Calculated properties

crystal  space group  case  theory  remark  smallest-magnitude ¹⁹F HFC tensor principal component [MHz]  middle-magnitude ¹⁹F HFC tensor principal component [MHz]  largest-magnitude principal value of the ¹⁹F hyperfine tensor [MHz]  core-polarisation correction to a_iso(¹⁹F) [MHz]
HfO2  Pca21  F on O's site next to N on O's site, charge +1, spin 1/2, on the O site with 3 Hf at a mean 2.10 Å and the O site with 3 Hf at a mean 2.10 Å, about C1 symmetry, nucleus: F with 3 Hf at 2.13 to 2.34 Å, part of the defect, 2.86 Å from the atom with the most spin  HSE  the electron may be partly the host's own; in a test radical the isotropic part was over 25% off the all-electron value  -3.63  -8.72  -9.68  0.56